First-principles data

Formula & Space group & Functional & Remark & ΔEf [eV atom⁻¹] \\
\hline
AsCaLaTe & #160 & r²SCAN & - & -1.84 \\
ordered Cs2Se0.5Te0.5 & #123 & PET-MAD-S 1.6 (machine-learned potential) & - & -1.27 \\
ordered AlP0.25As0.75 & #6 & PET-OMAD-S (machine-learned potential) & - & -0.46 \\
MoP4Ta2W & #25 & HSE & doubtful: it includes the strain energy of another functional's geometry & -0.84 \\
Sc2HfP2 & Immm & HSE & - & -1.20 \\
CaLaPt4 & Immm & PET-OMat-S (machine-learned potential) & - & -0.90 \\
LiSSbSe & #6 & WC & doubtful: it includes the strain energy of another functional's geometry & -0.67 \\
ScAuSe2 & P-3m1 & HSE & - & -1.07 \\